Simulation summary

- gaseous Ge(OEt)2, name: diethoxogermanium: ωB97M-V without VV10//ωB97X-D3(BJ) (remark: not checked against measurements) static isotropic electronic polarizability α_iso 13.5 Å^3
- gaseous NbS2, name: niobium disulfide: ωB97M-V without VV10//ωB97X-D3(BJ) (remark: not checked against measurements) static isotropic electronic polarizability α_iso 14.8 Å^3
- gaseous W(C2H4)(CO)5, name: pentacarbonyl(ethylene)tungsten: ωB97M-V without VV10//ωB97X-D3(BJ) (remark: not checked against measurements) static isotropic electronic polarizability α_iso 22.9 Å^3
- gaseous Co(CO)3(NO), name: tricarbonyl(nitrosyl)cobalt: ωB97M-V without VV10//ωB97X-D3(BJ) (remark: not checked against measurements; spin-contaminated) static isotropic electronic polarizability α_iso 13.6 Å^3
- gaseous ZrS, name: zirconium monosulfide: ωB97M-V without VV10//ωB97X-D3(BJ) (remark: not checked against measurements; a ground state's spin is unsure; spin-contaminated) static isotropic electronic polarizability α_iso 17.8 Å^3
- gaseous P(OMe), name: methoxophosphorus: ωB97M-V without VV10//ωB97X-D3(BJ) (remark: not checked against measurements) static isotropic electronic polarizability α_iso 6.82 Å^3
- gaseous SnH(OH)2, name: hydridodihydroxotin: ωB97M-V without VV10//ωB97X-D3(BJ) (remark: not checked against measurements) static isotropic electronic polarizability α_iso 7.72 Å^3
- gaseous Sc(NH2)3, name: triamidoscandium: ωB97M-V without VV10//ωB97X-D3(BJ) (remark: not checked against measurements) static isotropic electronic polarizability α_iso 9.92 Å^3